First-principles data

## PdAu in Pm-3m, (110) surface, 9.1 Å film
DFT-PBE results
remark: doubtful
density of states within about 0.2 eV of the Fermi level: 0.789 states/eV per atom

## cubic AlAs, Li<sub>i</sub><sup>×</sup>, As-rich case, periodic cell with 32 atoms
PW91 results
remark: doubtful: it includes the strain energy of another functional's geometry
defect formation energy: 0.50 eV

## SnSi<sub>3</sub>CGe<sub>3</sub> in P3m1, No. 156, Ge<sub>Sn</sub><sup>×</sup>, 32-atom host supercell
DFT-PBEsol results
mean outward shift of the defect site's first shell of neighbours: -0.123 Å
largest shift of a host atom: 0.148 Å

## AuNa<sub>3</sub>S<sub>2</sub> in R-3c, No. 167, V<sub>S</sub><sup>×</sup>, 24-atom supercell, referenced to the pure elements
PET-OMat-S (machine-learned potential) results
defect formation energy: 2.50 eV

## Na<sub>3</sub>SbO<sub>4</sub> in P-43n, No. 218, P<sub>Sb</sub>, 1 out of 4
PET-OMat-S (machine-learned potential) results
substitution energy: -4.51 eV

## Cu<sub>2</sub>CoRu in P3m1, No. 156
PET-OMat-S (machine-learned potential) results
volume: 12.3 Å³/atom

## yellow TlI, 2D form, 4-layer slab
r2SCAN+rVV10 results
calculated smallest direct gap: 2.542 eV
observed: bulk TlI (Cmcm): band gap = 2.79 eV

## t-HfO<sub>2</sub>
PBE0 results
calculated band gap: 6.93 eV
observed: HfO2 (monoclinic, P21/c): band gap = 5.7 eV

## TaCrO<sub>4</sub> in Pmn2<sub>1</sub>, No. 31, (100) slab, 4.5 Å slab
WC results
electron affinity: 5.04 eV

## wurtzite InSb in P6<sub>3</sub>mc, No. 186, (11-20) slab, 9.2 Å slab
DFT-PBEsol results
surface energy: 0.39 J/m2

## ordered Sn<sub>0.5</sub>Si<sub>0.5</sub>O<sub>2</sub> in Pmn2<sub>1</sub>, No. 31, (100) slab, 8.9 Å slab
HSE06@PBE results
ionization energy: 7.80 eV

## GeSi<sub>2</sub>O<sub>6</sub> in C2, No. 5, N<sub>O</sub> (site 1 of 3), dopant: N, 4.17%
HSE06@PBE results
remark: doubtful
calculated widest gap near the Fermi level: 3.081 eV

## zinc-blende Si<sub>0.5</sub>Ge<sub>0.5</sub>, (110) slab, H-terminated 7.8 Å slab
DFT-PBEsol results
surface energy relative to the bulk and H2 molecules: 0.251 J/m²

## cubic perovskite RuBaO<sub>3</sub> in Pm-3m, No. 221
DFT-PBE results
density of states within about 0.4 eV of the Fermi level: 0.572 states/eV per atom
spin polarisation near the Fermi level: -3.01 %
shear modulus (Hill average): 84.22 GPa
Young's modulus (Hill average): 213.3 GPa
elastic constant C11: 265.4 GPa
elastic constant C12: 95.52 GPa

## ordered W<sub>0.25</sub>Mo<sub>0.75</sub>S<sub>2</sub> in Pmm2, No. 25, In<sub>Mo</sub> (site 3 of 3), 1 out of 6
PBE+D3(BJ) results
substitution energy: 5.59 eV

## Bi<sub>3</sub>La in Pm-3m, No. 221
DFT-PBE results
density of states within about 0.2 eV of the Fermi level: 0.585 states/eV per atom
mean Fermi velocity: 7.847 10⁵ m/s

## Pb<sub>3</sub>BrI<sub>5</sub> in P3m1, No. 156, Se<sub>I</sub> (site 1 of 5), 1 out of 20
rVV10 results
substitution energy: 1.97 eV

## RhPd2, (0001) film, about 14 Å thick ({111} on the underlying cubic axes)
DFT-PBEsol results
work function: 5.21 eV

## AlN in F-43m
DFT-r2SCAN results
bulk modulus: 210 GPa
observed: AlN (wurtzite, P63mc): bulk modulus = 220 GPa

## ordered Sn<sub>0.5</sub>Ge<sub>0.5</sub>C in P3m1, No. 156, Al<sub>Ge</sub> (site 2 of 2), 1 out of 8
DFT-PBE results
lattice constant a: 3.426 Å
lattice constant c: 11.26 Å
mean distance from the doped site to its 4 nearest neighbours: 2.065 Å
change in volume per atom: -0.103 %

## RbBSe<sub>3</sub> in P2<sub>1</sub>/c, No. 14, (010) slab, 12.3 Å slab
DFT-PBE results
remark: doubtful: it includes the strain energy of another functional's geometry
surface energy: 0.08 J/m2

## ordered AlP<sub>0.5</sub>Sb<sub>0.5</sub> in R3m, No. 160
PET-OMat-S (machine-learned potential) results
volume: 25.3 Å³/atom

## SnLiMg in F-43m, No. 216, (110) slab, 6.7 Å slab
SevenNet-0 (machine-learned potential) results
surface energy: 0.41 J/m2

## rock-salt MgS, (001) slab, 10.4 Å slab
DFT (LDA) results
remark: doubtful: it includes the strain energy of another functional's geometry
surface energy: 0.68 J/m2